Computed values

Within r2SCAN on HSE06 geometries, a niobium dopant on a zirconium site paired with a fluorine interstitial in monoclinic zirconium oxide [No. 14] (charge -2, spin 1, about C1 symmetry, nucleus: Zr with 7 O at 2.03 to 2.30 Å, 3.39 Å from the atom with the most spin) (remark: hardly checked against measurements for such a metal; the isotropic part lacks core polarization; in a test radical the isotropic part was over 25% off the all-electron value) is found to have an axial hyperfine parameter b of ⁹¹Zr (defined by A∥ = a + 2b) of 0.21 MHz.